The band of the O-H stretch of OH bonded to Si and Zr (one mode per cell) at the reacting site after the step Zr-O-H* + Hf(NMe2)4 → Zr-O-Hf(NMe2)3* + HNMe2 (earlier: ZrCl4 binds at O-H and loses Cl as HCl, then H2O replaces the grafted group's Cl with OH, releasing HCl (three times)) on α-cristobalite SiO<sub>2</sub>(101) surface with 4.9 single silanol groups per nm² (1.6 nm² surface cell) was studied in rev-vdW-DF2 (remark: not checked against measurements; the product may have lower forms), where its infrared intensity I<sub>⊥</sub> (per cell, field perpendicular to the surface plane) equals 8.9 km/mol. The band of the Si-H stretch of SiH bonded to three Si (3 modes per cell) at the reacting site before the step Si-H* + CoCp2 → Si-C5H5* + CoH(C5H5) on H/Si(100)-(2×1) at 1 ML coverage (one H on each dimerized Si) (1.2 nm² surface cell) was studied in DFT-PBEsol (remark: not checked against measurements), where its infrared intensity I<sub>⊥</sub> (per cell, field perpendicular to the surface plane) equals 41 km/mol. Within DFT-PBEsol, the band of the symmetric C-H stretch of CH3 bonded to two Zn (one mode per cell) at the reacting site after the step AlMe2* → AlMe* + Me* (earlier: AlMe3 monomer dissociates at its bond to Me) on bare amorphous InGaZnO4 (1.2 nm² cell) (remark: not checked against measurements; one small patch, and a learned potential made the glass; the product may have lower forms; rough, from few k-points) is found to have an in-plane IR intensity per cell (x + y) of 4.6 km/mol. Within rev-vdW-DF2, the band of the Hf-N stretch of N bonded to two C and Hf (mixed with the rock of CH3 bonded to N; symmetric N-C stretch of CH3 bonded to N; one mode per cell) at the reacting site after the step Hf(NMe2)4 → Hf(NMe2)3* + NMe2* on bare Ge(100), with buckled dimers (p(2×2)) (1.3 nm² cell) (remark: not checked against measurements; the product may have lower forms) is found to have an infrared intensity I<sub>⊥</sub> (per cell, field perpendicular to the surface plane) of 2.6 km/mol. The band of the C-C stretch of CH bonded to two C and Ru (mixed with the bend of CH bonded to two C and Ru; the 5th highest in wavenumber of 5 such; one mode per cell) at the reacting site after the step RuCp2 → Ru(C5H5)* + C5H5* on Ru(0001) with no preadsorbed species (1.0 nm² surface cell) was studied in rev-vdW-DF2 (remark: not checked against measurements; the product may have lower forms), where its infrared intensity I<sub>⊥</sub> (per cell, field perpendicular to the surface plane) equals 0.0 km/mol. Within DFT-PBEsol, the band of the antisymmetric deformation of CH3 bonded to C (mixed with the antisymmetric deformation of CH3 bonded to N; 3 modes per cell) at the reacting site before the step N-Hf(NH2)(NEtMe)2* + NH3 → N-Hf(NH2)2(NEtMe)* + HNEtMe (earlier: Hf(NEtMe)4 binds at N-H and loses NEtMe as HNEtMe, then NH3 replaces the grafted group's NEtMe with NH2, releasing HNEtMe) on β-Si<sub>3</sub>N<sub>4</sub>(0001) with 6.0 NH<sub>2</sub>/nm² and 6.0 NH/nm² (1.5 nm² surface cell) (remark: not checked against measurements) is found to have an infrared intensity I<sub>⊥</sub> (per cell, field perpendicular to the surface plane) of 8.3 km/mol. The band of the Si-H stretch of SiH2 bonded to C and Si (2 modes per cell) at the reacting site after the step SiH3CH3(g) → SiH2CH3* + H* (at the two atoms of one dimer (bare Si and bare Si)) on Si<sub>0.25</sub>Ge<sub>0.75</sub>(001)-2×1 (clean) (2.5 nm² surface cell) was studied in rev-vdW-DF2 (remark: not checked against measurements; the product may have lower forms), where its infrared intensity I<sub>⊥</sub> (per cell, field perpendicular to the surface plane) equals 25 km/mol. The band of the bend of OH bonded to three La (the higher in wavenumber of 2 such; 6 modes per cell) at the reacting site after the step O-H* + MoO2Cl2 → O-MoO2Cl* + HCl on hydroxylated hexagonal La<sub>2</sub>O<sub>3</sub>(0001) with 10.0 × 10¹⁴ OH per cm² (1.2 nm² surface cell) was studied in r2SCAN+rVV10 (remark: not checked against measurements; one of several forms of this termination; the product may have lower forms), where its infrared intensity I<sub>⊥</sub> (per cell, field perpendicular to the surface plane) equals 7.4 km/mol. Within DFT-PBEsol, the band of the bend of OH bonded to two Al and Ru (the lower in wavenumber of 2 such; one mode per cell) at the reacting site after the step Ru(dmbd)(CO)3 → Ru(dmbd)(CO)2* + CO (dmbd = 2,3-dimethylbutadiene) on hydroxylated α-Al2O3(0001), with 15.3 bridging OH per nm² (1.4 nm² cell) (remark: not checked against measurements; the product may have lower forms) is found to have an infrared intensity I<sub>⊥</sub> (per cell, field perpendicular to the surface plane) of 0.7 km/mol. The band of the wag of SiH2 bonded to two Si (mixed with the twist of SiH2 bonded to two Si; one mode per cell) at the reacting site after the step Si2H6(g) → Si2H5* + H* (at the two atoms of one dimer (bare Si and bare Si)) on Si<sub>0.75</sub>Ge<sub>0.25</sub>(001)-2×1 (clean) (2.4 nm² surface cell) was studied in rev-vdW-DF2 (remark: not checked against measurements; the product may have lower forms), where its infrared intensity I<sub>⊥</sub> (per cell, field perpendicular to the surface plane) equals 2.0 km/mol. Within DFT-PBEsol, the band of the umbrella of CH3 bonded to Si (2 modes per cell) at the reacting site after the step SiMe2(NMe2)2 → SiMe2(NMe2)* + NMe2* on bare m-HfO<sub>2</sub>(-111) (1.3 nm² surface cell) (remark: not checked against measurements; the product may have lower forms; rough, from few k-points) is found to have an in-plane IR intensity per cell (x + y) of 71 km/mol. Within r2SCAN+rVV10, the band of the rock of CH2 bonded to C and Zn (one mode per cell) at the reacting site after the step ZnEt2 → ZnEt* + Et* on Rh(111) with no preadsorbed species (1.0 nm² surface cell) (remark: not checked against measurements; the product may have lower forms) is found to have an infrared intensity I<sub>⊥</sub> (per cell, field perpendicular to the surface plane) of 0.4 km/mol. The band of the bend of OH bonded to Hf and two Zr (the higher in wavenumber of 2 such; one mode per cell) at the reacting site before the step O-H* + O-HfCl3* → (O)2HfCl2* + HCl (earlier: HfCl4 binds at O-H and loses Cl as HCl) on hydroxylated m-ZrO<sub>2</sub>(-111) (4.5 μ-OH per nm²) (1.3 nm² surface cell) was studied in DFT-PBEsol (remark: not checked against measurements; rough, from few k-points), where its in-plane IR intensity per cell (x + y) equals 240 km/mol. Within rev-vdW-DF2, the band of the Si-H stretch of SiH bonded to Cl and two Ir (one mode per cell) at the reacting site before the step SiH2Cl* → SiH2* + Cl* (earlier: SiH2Cl2 dissociates at its bond to Cl) on bare Ir(111) (1.0 nm² cell) (remark: not checked against measurements; one H had left the Si atom beforehand, which the equation doesn't show) is found to have an infrared intensity I<sub>⊥</sub> (per cell, field perpendicular to the surface plane) of 16 km/mol. Within DFT-PBEsol, the band of the antisymmetric Hf-Cl stretch of Cl bonded to Hf and Ti (one mode per cell) at the reacting site after the step HfCl4 → HfCl3* + Cl* on adsorbate-free TiN(100) (1.2 nm² surface cell) (remark: not checked against measurements; the product may have lower forms) is found to have an infrared intensity I<sub>⊥</sub> (per cell, field perpendicular to the surface plane) of 0.3 km/mol. Within DFT-PBEsol, the band of the Si-Cl stretch of Cl bonded to Si (4 modes per cell) on Cl/Si<sub>0.5</sub>Ge<sub>0.5</sub>(100)-(2×1) with two Cl per dimer (one on each atom) (1.2 nm² surface cell) (remark: not checked against measurements; one random arrangement of the alloy) is found to have an infrared intensity I<sub>⊥</sub> (per cell, field perpendicular to the surface plane) of 54 km/mol. The band of the rock of SH2 bonded to Zn (mixed with the wag of SH2 bonded to Zn; the higher in wavenumber of 2 such; one mode per cell) at the reacting site before the step S-H* + HfCl4 → S-HfCl3* + HCl on zincblende ZnS(110) surface with one H<sub>2</sub>S adsorbed per surface Zn atom and 1/3 of the molecules dissociated to SH + H (1.2 nm² surface cell) was studied in r2SCAN+rVV10 (remark: not checked against measurements), where its infrared intensity I<sub>⊥</sub> (per cell, field perpendicular to the surface plane) equals 0.0 km/mol.